| compound | system | method | remark | mean length of the stretching bonds [Å] | Cartesian force constant between the bond's two atoms (along the bond) [eV/Å²] |
|---|---|---|---|---|---|
| amorphous SiO2 with 4.1 Si-CH3 per nm² | band of the Si-C stretch of CH3 bonded to Si (mixed with the motion of the slab's own bonds; 4 modes per cell), 1.5 nm² cell | r2SCAN+rVV10 | one small patch, and a learned potential made the glass | 1.841 | 16.5 |
| Si(001)-2×1 with all other surface sites capped by H | band of the antisymmetric Si-H stretch of SiH3 bonded to Ge (2 modes per cell) at the reacting site after the step SiH4(g) → SiH3* + H* (at the two atoms of one dimer (bare Ge and bare Ge)), 2.4 nm² cell | r2SCAN+rVV10 | the product may have lower forms | 1.484 | 16.7 |